Computed values

AgCuF6 (P312), neutral O_i, 24-atom cell, chemical potentials of the pure elements
functional: r2SCAN meta-GGA
remark: doubtful
E_form: 2.3 eV

(100)-oriented YbFe4Ge2 surface (P42/mnm), 7.1 Å slab
functional: rMS-RPBEl
remark: 4f moments left out
density of states within about 0.2 eV of the Fermi energy: 0.708 states/eV per atom
spin polarization P close to the Fermi level: -8.57 %
maximum site-projected spin moment: 2.337 μB

YAuSi (P63mc), (11-20) surface, 8.5 Å film
functional: r2SCAN meta-GGA
E_surf: 1.5 J/m²

Rb4KF5 (I4/mmm)
functional: HISS+SOC
calculated direct gap Eg,dir: 8.661 eV